When neutral antisite lanthanum on the aluminum sublattice in La6Al2O in Fm-3m, #225 (supercell size: 36 atoms) is calculated with HSE06, the electronic density of states near the Fermi level (within about 0.4 eV) is 0.809 states/eV per atom.

When the MgLaNi2Ga2 (11-20) surface in P-3m1, #164 (d_slab = 8.4 Å) is calculated with PBEsol, the vacuum work function is 3.93 eV.

When Ca3Al4Sn2 in P31m is calculated with HSE06, the electronic density of states near the Fermi level (within about 0.4 eV) is 0.284 states/eV per atom.

When the K2CuVSe4 (100) surface in Fddd, #70 (d_slab = 5.5 Å) is calculated with r2SCAN, the surface energy γ is 0.73 J/m2.

We ran r2SCAN on Li substituting for Ag in Mg13Ag2 in P-1 (1 in 6) and found that its a is 5.871 Å, its unit cell dimension b is 7.564 Å, its unit cell dimension c is 8.024 Å, its average distance from the dopant site to its 9 nearest neighbors is 2.989 Å and its relative change in mean atomic volume is 0.368 %.

We ran HSE06+D3 on a 2D sheet of ordered Hf0.6Zr0.2Ti0.2Se2 in Cm, #8 (2L) and found that its cleavage energy Ecl is 0.26 J/m2.

We ran r2SCAN on the TiCoNiGa (110) surface in F-43m, #216 (d_slab = 6.1 Å) (remark: doubtful) and found that its vacuum work function is 4.40 eV.

We ran LDA on a neutral vacancy on the gallium sublattice (site 2 of 4) in Ga4N3P in R3m, #160 (supercell size: 32 atoms) and found that its electronic density of states near the Fermi level (within about 0.4 eV) is 0.202 states/eV per atom.

We ran HSE06 on a neutral Se vacancy in Ge4SeTe3 in Cm (32-atom cell) and found that its calculated largest energy gap near the Fermi level is 0.305 eV and its calculated HOMO-LUMO energy gap ΔEHL is 0.305 eV.

We ran r2SCAN+SOC on the (110) surface of RuPt8 in I4/mmm (5.9 Å film) and found that its vacuum work function is 5.57 eV.

We ran HSE06 on the ZrWMoN2 (010) surface in Cc, #9 (d_slab = 7.8 Å) (remark: doubtful: it includes the strain energy of another functional's geometry) and found that its surface energy γ is 2.56 J/m2.

When Cu substituting for Mg (next to 4 Se) in Mg2Zn3SSe4 in Imm2 (1 in 10) is calculated with PBEsol, the substitutional energy is 2.83 eV.

We ran r2SCAN on SrSc4Ni5 in P4/mmm and found that its enthalpy of formation is -0.33 eV atom⁻¹.

We ran PBEsol on Zr4IrGa in I422 and found that its electronic density of states near the Fermi level (within about 0.4 eV) is 1.058 states/eV per atom.

When ScTa6Nb2 in Immm, #71 is calculated with HSE06, the enthalpy of formation is 0.10 eV atom⁻¹.

We ran r2SCAN+rVV10 on Zr substituting for V in VTe2 in P-3m1 (1 in 9) and found that its electronic density of states near the Fermi level (within about 0.4 eV) is 0.607 states/eV per atom, its spin polarization P close to the Fermi level is 62.13 %, its net spin magnetisation per cell is 11.19 μB and its max. atomic spin moment ms is 1.761 μB.